ordered Sb₂S₁.₅Te₁.₅(010) slab (#12), 6.1 Å film by DFT-r2SCAN -> work function 4.7 eV
AuCuSn₂(101̄0) slab (#164), 11.2 Å film by DFT-PBE -> work function 4.3 eV
LuH₂, (111) surface slab, about 14 Å thick, with Br for the outermost H by r²SCAN+D3(BJ) -> work function 3.8 eV
WC-type NbN(112̄0) slab, 8.8 Å film by DFT (LDA) -> work function 4.3 eV [measured: NbN (phase not stated): work function 3.92 eV]
Mn₂CoAu(110) slab (#123), 6.3 Å film by DFT-PBE (remark: not the ground state) -> work function 4.5 eV
RuNiSi₂(001) slab (#4), 13.7 Å film by DFT-PBE -> work function 4.5 eV
HfTaNbC₃(100) slab (#44), 9.5 Å film by DFT-r2SCAN -> work function 3.7 eV
TiSi(010) slab (#65), 6.3 Å film by DFT-PBE -> work function 3.6 eV
Ta2NiS5 (Cmcm), sheet, 2 layers by DFT-r2SCAN -> work function 5.6 eV
trigonal Te(0001) slab (#152), 8.0 Å film by PBE+D3(BJ) -> work function 5.1 eV [measured: Te (P3121): work function 4.8 eV (photoelectric)]
TaSe2, Sb substituting for Ta in a sheet, 25% Sb by DFT-PBEsol (remark: doubtful) -> work function 5.6 eV
Au9HgSn2 (C2), (100) surface, 4.4 Å film by PBE+D3(BJ) -> work function 4.8 eV